Calculated properties

the reaction BHN(C(CH3)(NCH3))(CH3)* → BN(C(CH3)(NCH3))(CH3)* + H* on Ru(0001); r2SCAN+rVV10//rev-vdW-DF2 (remark: the same calculation in rev-vdW-DF2 missed its lab check); barrier height from the adsorbed reactant to the transition state 0.22 eV
dissociation of adsorbed AlF2 into adsorbed AlF and F on Mo(321); optB88-vdW//rev-vdW-DF2 (remark: the same calculation in rev-vdW-DF2 missed its lab check); barrier height from the adsorbed reactant to the transition state 0.13 eV